Simulation summary

HSE06 predicts that Ti₃Si₅C₈ [P3m1, #156] (+2% isotropic strain within the (112̄0) plane) has a strain perpendicular to the (112̄0) plane of -0.969 %.